DFT results

PtSbAs(101) (Pnma) | r2SCAN | electron work function 4.9 eV